Calculated properties

GW (G₀W₀@HSE06) run on LiPrS2 [R-3m] (remark: 4f levels left out) finished: calculated band gap = 3.5 eV
r2SCAN+U run on Bi5Fe2O12 [C2/m] finished: average volume per atom = 14 A^3/atom
HSE06 run on SrSc2F8 [I-42m] finished: calculated minimum direct band gap = 9.15 eV
r2SCAN run on intermetallic Zr3Co8Cu [R3m, rhombohedral] finished: modulus of elasticity in shear = 38 GPa, Young's modulus E = 106 GPa